Calculated properties

Q: What does PBE give for the (010) surface of VRuO4 [Cmmm] (13.3 Å film)?
A: The work function Φ is 6.19 eV.

Task: estimate the r2SCAN result for the (100) surface of As2 Ca1 Pd2 [#139] (8.6 Å film).
Answer: work function Φ 4.17 eV

Q: What does r2SCAN give for the (11-20) surface of C2 Li1 Mo1 [#166] (7.7 Å film)?
A: The work function Φ is 4.80 eV.

Q: What does PBE+D3 give for the (100) surface of Au1 Cu1 Sn2 [#58] (10.5 Å film)?
A: The work function Φ is 4.46 eV.

Task: estimate the r2SCAN result for a two-dimensional crystal of ordered PtSe1.5Te0.5 [#156] (3 layers) (remark: doubtful).
Answer: work function Φ 5.33 eV

Q: What does PBEsol give for the (11-20) surface of Al2 Ga2 Ge1 Pd1 [#160] (6.4 Å film)?
A: The work function Φ is 4.43 eV.

Q: What does r2SCAN+D3(BJ) give for the neutral Te vacancy (next to 2 Sn and 1 Zr) in a sheet of Sn1 Te4 Zr1 (36-atom cell)?
A: The work function Φ is 5.25 eV.

Q: What does PBEsol give for As substituting for S (site 3 of 3) in a sheet of Hf4ZrS10 (5% As)?
A: The work function Φ is 6.21 eV.

Task: estimate the rev-vdW-DF2 result for a two-dimensional crystal of Cl1 In2 Sb1 [#187] (2 layers).
Answer: work function Φ 4.77 eV

Q: What does PBE give for the (100) surface of As1 Cs2 P1 Zr1 [#71] (7.8 Å film)?
A: The work function Φ is 2.85 eV.

Q: What does LDA give for a two-dimensional crystal of Cl4 Cu1 Fe1 [#12] (1 layer)?
A: The work function Φ is 6.21 eV.

Task: estimate the LDA result for the (110) surface of CsCl-type ZrRu (13.7 Å film).
Answer: work function Φ 4.40 eV